At the PBEsol level, Pd4NiAgIn6 in I4/mmm shows an E_f of -0.35 eV atom⁻¹.
At the OFR2 level, Nb2MoIr in P4/mmm, #123 shows an E_f of -0.31 eV atom⁻¹.
At the mBEEF level, VCu2 in Cmcm, #63 (remark: doubtful: it includes the strain energy of another functional's geometry) shows an E_f of 0.13 eV atom⁻¹.
At the r2SCAN+rVV10 level, Sr2Ti2P2OF2 in I4/mmm, #139 shows an E_f of -2.68 eV atom⁻¹.
According to PBEsol, Ag2SnWO6 in R3, #146 has an E_f of -1.32 eV atom⁻¹.
According to r2SCAN+rVV10, C3Se8 in P-1, #2 has an E_f of 0.37 eV atom⁻¹.
According to MS-B86bl, CrMn2Pd in Fm-3m has an E_f of 0.22 eV atom⁻¹.
According to RPA@r2SCAN, Ba2SnBi2 in Immm, #71 has an E_f of -0.81 eV atom⁻¹.
According to PBEsol, Ba3Zn2Sn4 in C2/m, #12 has an E_f of -0.59 eV atom⁻¹.
According to r2SCAN, Y3Sc3Zn2N2 in R-3m, #166 has an E_f of -0.99 eV atom⁻¹.
According to WC, ordered Hg0.75Zn0.25Te in Pc, #7 has an E_f of -0.17 eV atom⁻¹.
According to MACE-MPA-0 (machine-learned potential), FeMn in Pm-3m, #221 has an E_f of 0.05 eV atom⁻¹.